r²SCAN gives an O atom (bonded to 3 In and 1 Ga; 2.82 Å from the defect) at an O vacancy with one H 3.2 Å away (charge -1; as H on metal; the missing O was bonded to 2 In, 1 Ga and 1 Zn; the metals nearest to the vacant site are Ga at 1.5 Å, In at 1.9 Å, In at 2.1 Å, Ga at 3.7 Å and In at 3.8 Å) in non-crystalline In–Ga–Zn oxide with [In]:[Ga]:[Zn] = 4:1:1 (remark: such values missed their lab check; a learned potential made the glass; it may ionize in a larger cell; metals trap two of the electrons, and in HSE06 such forms are almost never as stable as charge +1; includes a lasting rearrangement of the glass) a quadrupole coupling C_Q of ¹⁷O of -2.40 MHz and a field-gradient asymmetry η of 0.28.
HSE06 on r2SCAN geometries gives an O atom (bonded to 2 Ga and 1 Zn; 2.61 Å from the defect) at an O vacancy (charge 0; the missing O was bonded to 2 Ga and 1 Zn; nearest metals Ga at 1.2 Å, Ga at 1.7 Å, Zn at 2.7 Å, Ga at 3.1 Å and Zn at 3.3 Å) in amorphous Ga-Zn oxide (Ga:Zn = 1:1) (remark: such values missed their lab check; a learned potential made the glass) a quadrupole coupling C_Q of ¹⁷O of 4.35 MHz.
LAK on r2SCAN geometries gives an O atom (bonded to 3 In and 1 Zn; 2.85 Å from the defect) at an O vacancy holding two H (charge +2; as one H on metal and a hydroxyl; the missing O was bonded to 2 In and 2 Zn; nearest metals Zn at 2.2 Å, In at 2.2 Å, Zn at 2.3 Å, In at 2.6 Å and In at 2.9 Å) in amorphous InZnO_x (In/Zn = 2/1) (remark: such values missed their lab check; a learned potential made the glass; includes a lasting rearrangement of the glass) a quadrupole coupling C_Q of ¹⁷O of -3.61 MHz.
HSE06 on r2SCAN geometries predicts that an O atom (bonded to 2 In, 1 Ga and 1 Zn; 3.05 Å from the defect) at an O vacancy (charge +2; the missing O was bonded to 2 In and 2 Zn; nearest metals In at 2.3 Å, In at 2.6 Å, Zn at 2.7 Å, Zn at 3.0 Å and Zn at 3.1 Å) in non-crystalline In–Ga–Zn oxide with [In]:[Ga]:[Zn] = 2:1:3 (remark: such values missed their lab check; a learned potential made the glass) has a quadrupole coupling C_Q of ¹⁷O of -3.05 MHz.
LAK on r2SCAN geometries gives an O atom (bonded to 2 Ga and 1 Zn; 3.84 Å from the defect) (the lower in coupling of 2 such) at interstitial H (charge +1; as a hydroxyl; nearest metals Ga at 2.4 Å, Ga at 2.5 Å, Ga at 2.9 Å, Ga at 3.0 Å and Ga at 3.0 Å) in amorphous GaZnO_x (Ga/Zn = 5/1) (remark: such values missed their lab check; a learned potential made the glass) a quadrupole coupling C_Q of ¹⁷O of 3.83 MHz.
LAK on r2SCAN geometries gives an O atom (bonded to 1 In and 2 Ga; 3.45 Å from the defect) at interstitial H (charge +1; as a hydroxyl; nearest metals Ga at 2.5 Å, In at 2.6 Å, In at 2.8 Å, In at 3.1 Å and In at 3.3 Å) in amorphous In-Ga-Zn oxide (In:Ga:Zn = 3:2:1) (remark: such values missed their lab check; a learned potential made the glass) a quadrupole coupling C_Q of ¹⁷O of -4.35 MHz.
r²SCAN predicts that an O atom (bonded to 2 Ga and 2 Zn; 3.57 Å from the defect) at an O vacancy (charge +2; the missing O was bonded to 2 Ga and 2 Zn; nearest metals Ga at 2.1 Å, Ga at 2.3 Å, Zn at 2.4 Å, Zn at 2.7 Å and Ga at 3.6 Å) in amorphous GaZnO_x (Ga/Zn = 2/1) (remark: such values missed their lab check; a learned potential made the glass) has a quadrupole coupling C_Q of ¹⁷O of -2.73 MHz and a field-gradient asymmetry η of 0.48.
r²SCAN gives an O atom (bonded to 2 In and 1 Ga; 3.35 Å from the defect) at an O vacancy with one H 2.6 Å away (charge -1; as H on metal; the missing O was bonded to 3 In and 1 Ga; the metals nearest to the vacant site are In at 1.7 Å, Ga at 2.2 Å, In at 2.2 Å, Ga at 2.5 Å and Ga at 3.5 Å) in amorphous InGaO_x (In/Ga = 2/1) (remark: such values missed their lab check; a learned potential made the glass; metals trap two of the electrons, and in HSE06 such forms are almost never as stable as charge +1) a quadrupole coupling C_Q of ¹⁷O of 4.61 MHz and a field-gradient asymmetry η of 0.29.
r²SCAN predicts that an O atom (neighbours Zn at 1.97 Å (which has 4 O), Zn at 1.98 Å (4 O), Zn at 1.99 Å (5 O), In at 2.20 Å (5 O); 2.56 Å from the defect) at interstitial H (charge -1; as H on metal; nearest metals Zn at 1.8 Å, In at 1.9 Å, In at 2.3 Å, Zn at 2.8 Å and Zn at 3.2 Å) in amorphous InZnO_x (In/Zn = 1/2) (remark: such values missed their lab check; a learned potential made the glass; usually not the lowest form at this charge; includes a lasting rearrangement of the glass) has a quadrupole coupling C_Q of ¹⁷O of -1.91 MHz and a field-gradient asymmetry η of 0.84.
HSE06 on r2SCAN geometries gives an O atom (bonded to 2 In and 1 Ga; 3.99 Å from the defect) at an O vacancy (charge +2; the missing O was bonded to 2 In and 1 Ga; nearest metals Ga at 2.0 Å, In at 2.1 Å, In at 2.5 Å, In at 3.0 Å and In at 3.2 Å) in amorphous InGaO_x (In/Ga = 1/2) (remark: such values missed their lab check; a learned potential made the glass) a quadrupole coupling C_Q of ¹⁷O of 5.25 MHz.
r²SCAN gives an O atom (bonded to 2 In and 1 Ga; 2.50 Å from the defect) at interstitial H (charge -1; as H on metal; nearest metals In at 1.8 Å, In at 2.3 Å, Ga at 2.4 Å, Ga at 2.6 Å and Ga at 2.9 Å) in amorphous InGaO_x (In/Ga = 3/1) (remark: such values missed their lab check; a learned potential made the glass; it may ionize in a larger cell; usually not the lowest form at this charge) a quadrupole coupling C_Q of ¹⁷O of 4.43 MHz and a field-gradient asymmetry η of 0.89.
LAK on r2SCAN geometries predicts that an O atom (bonded to 3 Ga; 2.92 Å from the defect) at interstitial H (charge -1; as H on metal; nearest metals Ga at 1.5 Å, Ga at 2.6 Å, Ga at 2.6 Å, Ga at 2.7 Å and Ga at 3.4 Å) in amorphous Ga2O3 (remark: such values missed their lab check; a learned potential made the glass; usually not the lowest form at this charge) has a quadrupole coupling C_Q of ¹⁷O of 4.74 MHz.